Computed values

Q: What does HSE give for a near-interface V_Si at SiO2/4H-SiC(1-100) (3.8 Å inside the 4H-SiC as measured from interface 2, site with 4 bonds to C) (remark: one site in one model; this method missed its lab check)?
A: The trap energy E_T − E_V for the -2/-3 transition, with E_V of 4H-SiC is 2.87 eV, the ε(-2/-3) relative to the conduction band minimum of 4H-SiC, measured downward is 0.27 eV, the ε(-2/-3) − E_VBM, a-SiO2 is 5.36 eV and the E_CBM(a-SiO2) − ε(-2/-3) is 2.11 eV.

Task: estimate the HSE result for a near-interface V_Si at Al2O3/4H-SiC(0001) (4H-SiC(0001) Si face against Al2O3, interface 1, 5.9 Å into the 4H-SiC, 4 C nearest neighbours) (remark: one site in one model; a metastable level; the defect moves or rebonds away from this site; this method missed its lab check).
Answer: trap energy E_T − E_V for the +1/-1 transition, with E_V of 4H-SiC 2.07 eV